Formula	System	Theory	Remark	Total spin magnetization in charge state -1 [μ_B]	Shortest bond length of the O atom, to Si, charge state -1 [Å]	Atomic charge of O in the intrinsic atomic orbital basis, charge state -1 [e]	Largest Hirshfeld-projected spin on any one atom, an C atom, charge state -1 [μ_B]
interstitial O near the interface of SiO2 on the polar faces of 4H-SiC	0.4 Å into the amorphous SiO2 from interface 2, the C face, (000-1), of 4H-SiC against SiO2, bonded to 1 C + 1 Si at charge +1, bonded to 3 Si at charge -2	HSE06	one site in one model	1	1.611	-0.92	0.57